thermal ALD of NbSi2 on Si-terminated NbSi2(10-12) using Nb(CH3O)5 and then SiH3CH3, doses: 10 Pa for 2 s then 100 Pa for 10 s, with 5 s purges / a mean-field microkinetic model on r²SCAN+rVV10//rev-vdW-DF2 (worse than guessing on published processes) (remark: this model missed its lab check; growth from the precursor alone may be false; the model has no sink for the precursor's carbon, so any that stays limits growth; saturation is unsure, as dense layers rebuild the surface; no growth of NbSi2, with solid SiO2 favoured; that may be false, as this functional puts deposition too far uphill) / net Nb growth per cycle (400 °C): 0.0098 atoms/nm² / net Si growth per cycle (400 °C): 0.020 atoms/nm²